- C7H5NO5 (P-1), +1.5% equibiaxial strain in (001), other strain components zero: r²SCAN+D3(BJ)-ATM (remark: doubtful) harmonic average of the effective mass of holes over crystal directions 4.228 m₀
- InSSe (C2/m): vdW-DF2 E_f -0.46 eV per atom
- MgMn4Se2Te3 (I-4m2): HSE highest spin magnetic moment among all atomic sites 4.553 Bohr magnetons
- OsPt3Si4Y2 (P-4m2): SevenNet-l3i5 (machine-learned potential) elastic constant C44 41.38 GPa, Poisson's ratio (Hill) 0.383, longitudinal sound speed in the polycrystalline material 4.678 km/s, vt (polycrystal) 2.039 km/s, Debye temperature (elastic) 265.5 K
- La2O7Si2 (P21): GGA-PBEsol (remark: doubtful) harmonic average of the effective mass of holes over crystal directions 2.800 m₀
- CCuNO (Pm): rev-vdW-DF2 E_f 0.33 eV per atom
- ordered Sc0.2Al0.8N (Immm), under biaxial strain of -2.4% in the (001) plane: r²SCAN largest Al–ligand distance in the first coordination shell 2.092 Å, out-of-plane strain normal to (001) 0.884 %
- Cl3FK2V (Immm), FM state: optB88-vdW cell volume per atom 22.9 A^3/atom
- GaPt2SiZn4 (P-6m2): TASK density of states within about 0.2 eV of the Fermi energy 0.127 states/eV per atom
- ordered La2PtPdAs1.5P0.5 (C2), +2% equibiaxial strain in (001), other strain components zero: r²SCAN average nearest-neighbor distance ⟨dNN⟩ 2.744 Å, shortest center-to-vertex distance in the As coordination polyhedron 2.577 Å, largest As–ligand distance in the first coordination shell 2.614 Å
- CrRu3 (Pm-3m), +0.8% uniaxial strain along [001]: PET-OMat-S (machine-learned potential) cell volume per atom 13.4 A^3/atom
- AuInNiPd (Pmmm): vdW-DF-cx cell volume per atom 15.6 A^3/atom
- Ti2RuSi2 (P4/mbm), -0.8% uniaxial strain along [100]: GGA-PBEsol density of states within about 0.2 eV of the Fermi energy 0.633 states/eV per atom, ΔE vs. the undeformed cell 0.704 meV per atom, uniaxial stress σ (positive in tension) -1.993 GPa
- S3SeVZr (Pm), -1.5% axial strain in the [010] direction: r²SCAN+rVV10 density of states within about 0.2 eV of the Fermi energy 0.334 states/eV per atom, spin polarisation of the electronic states near the Fermi level 79.44 %, highest spin magnetic moment among all atomic sites 1.317 Bohr magnetons
- Ge4Ni4Zr3 (Immm), under biaxial strain of -2.4% in the (001) plane: r²SCAN density of states within about 0.4 eV of the Fermi energy 0.412 states/eV per atom, ΔE vs. the undeformed cell 19.40 meV per atom, ⟨σ∥⟩ (tension positive) -8.761 GPa
- Cu3Li (Pm-3m): optB86b-vdW E_f -0.03 eV per atom
- GeSiTa (P3112), -2.4% axial strain in the [0001] direction: HSE cell volume per atom 14.9 A^3/atom
- Hf7O30W6 (P3): LDA density of states within about 0.4 eV of the Fermi energy 0.200 states/eV per atom
- C2H8MnN2O4Te2 (P21/c), P = 8 GPa: r²SCAN harmonic average of the effective mass of holes over crystal directions 0.732 m₀, highest spin magnetic moment among all atomic sites 4.229 Bohr magnetons
- Rb2S6Tb3Tl (C2/m), P = 0.5 GPa: GGA-PBEsol cell volume per atom 25.9 A^3/atom
- HfS2Se2Sn (P-3m1): vdW-DF-cx (remark: doubtful: it includes the strain energy of another functional's geometry) E_f -0.98 eV per atom
- ordered Hg0.25Zn0.75Se0.25Te0.75 (Amm2): GGA-PBEsol cell volume per atom 28.1 A^3/atom
- C7H6N4O (P-1): HSE06+D3(BJ) calculated Eg (direct) 2.921 eV, harmonic average of the effective mass of holes over crystal directions 4.168 m₀
- C4H20B4Cl2N2O6 (P-1), P = 0.5 GPa: r²SCAN+D4 cell volume per atom 9.0 A^3/atom
- Cl5STl2V (I4mm), under biaxial strain of +2% in the (001) plane: GGA-PBEsol cell volume per atom 24.3 A^3/atom
- GeHfOs4Zn2 (P4/mmm): GGA-PBEsol density of states within about 0.2 eV of the Fermi energy 0.824 states/eV per atom, VRH shear modulus G 104.5 GPa, Hill-averaged Young's modulus 275.1 GPa, elastic constant C11 413.0 GPa, elastic constant C12 121.4 GPa, elastic constant C13 208.4 GPa
- cubic AlPt3, under biaxial strain of -1.6% in the (110) plane: MEAM (force field) ΔE vs. the undeformed cell 8.251 meV per atom, ⟨σ∥⟩ (tension positive) -5.686 GPa
- ordered Sn1.5Ge3.5C3 (R3m): GGA-PBEsol E_f 0.56 eV per atom
- Al6AsP5 (Cm), +1% axial strain in the [001] direction: PET-MAD-S 1.6 (machine-learned potential) cell volume per atom 21.0 A^3/atom
- NbVZr2Ti4As4 (Amm2): MACE-MPA-0 (machine-learned potential) VRH shear modulus G 69.20 GPa, Hill-averaged Young's modulus 179.5 GPa, Poisson's ratio (Hill) 0.297, longitudinal sound speed in the polycrystalline material 5.939 km/s, vt (polycrystal) 3.191 km/s, Debye temperature (elastic) 415.4 K
- ordered BaGeAs0.5P1.5 (C2), +1.6% strain along [001], no Poisson relaxation: GGA-PBEsol ΔE vs. the undeformed cell 2.031 meV per atom, uniaxial stress σ (positive in tension) 1.593 GPa
- In4Hf2SiO12 (P1): SCAN (remark: doubtful: it includes the strain energy of another functional's geometry) E_f -2.59 eV per atom